monoclinic hafnium dioxide (P21/c), F_O-Si_Hf pair, charge 0, spin 1/2, on the O site with 3 Hf at a mean 2.08 Å, about C1 symmetry, nucleus: O with 1 Si at 1.68 Å and 2 Hf at 2.10 to 2.18 Å, 1.68 Å from the atom with the most spin by DD-PBE0 on HSE06 geometries -> isotropic ¹⁷O hyperfine coupling a -46.8 MHz, axial ¹⁷O hyperfine coupling b (A∥ = a + 2b) -7.97 MHz, quadrupole coupling eQVzz/h of ¹⁷O -3.12 MHz, net spin on the atom (in its Voronoi cell) 0.049 electrons